DFT results

PBEsol at r²SCAN's lattice run on c-Si, Au(Si)–Hᵢ, q = -2, C3v finished: length of the H–Au bond at the defect center in a supercell of 64 lattice sites with single-k-point sampling = 1.644 Å